Computed values

surface decomposition of NH2* to NH* + H* on the Si termination of Mo3Si(110); harmonic transition-state theory on RPBE//rev-vdW-DF2; log₁₀ of the forward rate constant kf (s⁻¹) at 200 °C -1.9; log₁₀ of the forward rate constant kf (s⁻¹) at 300 °C 0.7; log₁₀ of the forward rate constant kf (s⁻¹) at 400 °C 2.6; log10 of the reverse reaction rate per site in s⁻¹ at unit coverages and 300 °C 4.9
one Cr atom on a free-standing octahedral (1T) ZrS2 monolayer missing one S atom from its upper face; r²SCAN+rVV10 (remark: not checked against measurements); ΔE‡ for downward passage through the sheet, relative to the landing site on the upper face 2.77 eV; Eb(bottom→top) through the sheet, referenced to the landing site 2.61 eV
Si(100)-(2×1) slab fully F-capped at the dimers, one F per dimer atom, etch step (*Si)SiF3 + *Ge-F → *Si + *Ge + SiF4(g) (SiF4 leaving, with a neighbour's F; once the site has reacted with 2 F2; Ge in place of one of the site's Si neighbours), cell area 1.18 nm²; r²SCAN+rVV10; ZPVE correction to the reaction barrier -0.02 eV; ΔE_ZPE for the reaction to the separated products -0.03 eV
ditantalum silicide (No. 140), single-crystalline, (101) top surface, in-plane current with I ⟂ [11-1], specularity parameter p = 0 at all surfaces; r²SCAN + a Boltzmann size-effect model (remark: not checked against measurements; its bulk resistivity comes from a calculation that missed its lab check); line resistivity at 295 K (5 nm CD, aspect ratio 1) 76.1 micro-ohm cm; line resistivity at 295 K (10 nm CD, aspect ratio 1) 57.9 micro-ohm cm; line resistivity at 295 K (20 nm CD, aspect ratio 1) 48.9 micro-ohm cm